Computed values

AgScS2 [P-3m1], Sr replacing Ag (SrAg) by HSE06 (remark: further charges may be stable) → transition level above valence band (+1/0) 1.92 eV, transition level below conduction band (+1/0) 0.01 eV
Au3SnP7 [P21/m], Sn monovacancy (VSn) by HSE06 → transition level above valence band (0/-1) 0.02 eV, transition level below conduction band (0/-1) 0.46 eV, transition level above valence band (-1/-2) 0.07 eV, transition level below conduction band (-1/-2) 0.41 eV
wurtzite GaN [P63mc], Ca-F pair (Ca_Ga–F_i) by HSE06 (remark: Ca_Ga–F_i can rearrange into a lower defect) → transition level above valence band (-1/-2) 1.32 eV, transition level below conduction band (-1/-2) 1.88 eV
As2Se2S [C2/m], Se antisite on the S site (SeS) by HSE06 → transition level above valence band (0/-2) 0.88 eV, transition level below conduction band (0/-2) 0.23 eV
zinc blende AlAs [F-43m], Al monovacancy (VAl) by r²SCAN (remark: v_Al can rearrange into a lower defect) → transition level above valence band (0/-1) 0.57 eV, transition level above valence band (-1/-2) 0.87 eV, transition level above valence band (-2/-3) 1.20 eV
HoAsO4 [I41/amd], As interstitial (As_i) by r²SCAN with HSE06 band edges (remark: 4f levels left out) → transition level above valence band (0/-1) 4.54 eV, transition level below conduction band (0/-1) 1.53 eV
4H-SiC, F-P pair (FC–PC) by HSE06 (remark: at or just beyond a band edge in HSE06) → transition level above valence band (0/-1) 3.20 eV, transition level below conduction band (0/-1) -0.06 eV
ceria (CeO2) [Fm-3m], Ce monovacancy (VCe) by r²SCAN with HSE06 band edges → transition level above valence band (+4/+3) 0.86 eV, transition level below conduction band (+4/+3) 2.65 eV, transition level above valence band (+3/+1) 1.25 eV, transition level below conduction band (+3/+1) 2.26 eV, transition level above valence band (+1/0) 1.27 eV, transition level below conduction band (+1/0) 2.24 eV
SrGa2O4 [P21/c], Ga monovacancy (VGa), Wyckoff position 4e at (0.3, 0.59, 0.89) by r²SCAN with HSE06 band edges → transition level above valence band (0/-1) 1.97 eV, transition level below conduction band (0/-1) 2.96 eV, transition level above valence band (-1/-2) 2.84 eV, transition level below conduction band (-1/-2) 2.09 eV, transition level above valence band (-2/-3) 2.91 eV, transition level below conduction band (-2/-3) 2.02 eV
hawleyite (CdS), Ta interstitial defect (Ta_i) by DD-RSH-CAM (remark: further charges may be stable) → transition level above valence band (+5/+4) 0.71 eV, transition level below conduction band (+5/+4) 1.97 eV, transition level above valence band (+4/+3) 1.27 eV, transition level below conduction band (+4/+3) 1.41 eV, transition level above valence band (+3/+2) 1.97 eV, transition level below conduction band (+3/+2) 0.71 eV
delafossite AgAlO2 [R-3m], interstitial Al by HSE06 (remark: further charges may be stable) → transition level above valence band (+3/+2) 0.45 eV, transition level below conduction band (+3/+2) 2.35 eV, transition level above valence band (+2/+1) 0.88 eV, transition level below conduction band (+2/+1) 1.93 eV
Na3AsS3 [P213], Gd replacing Na (GdNa), at (0.82, 0.82, 0.82), Wyckoff 4a by HSE06 (remark: 4f levels left out) → transition level above valence band (+2/0) 1.90 eV, transition level below conduction band (+2/0) 1.53 eV
Er2HfS5 [Pnma], N replacing S (NS), on the 8d position, fractional coordinates 0.1, 0.04, 0.66 by HSE06 (remark: further charges may be stable; 4f levels left out) → transition level above valence band (+1/-1) 0.60 eV, transition level below conduction band (+1/-1) 1.48 eV
ordered GaAs0.25P0.75 [P-43m], O replacing P (OP) by HSE06 → transition level above valence band (+1/-1) 1.17 eV, transition level below conduction band (+1/-1) 0.78 eV
2H-AlN, C-Mg pair (CN–MgAl) by PBE0 (remark: C_N–Mg_Al(+4) can rearrange into a lower defect; C_N–Mg_Al(+4) may not be converged) → transition level above valence band (+4/0) 1.24 eV
ordered AgAlTe0.5S1.5 [C2], Mg replacing Al (MgAl) by r²SCAN with HSE06 band edges (remark: further charges may be stable) → transition level above valence band (0/-1) 0.65 eV, transition level below conduction band (0/-1) 1.95 eV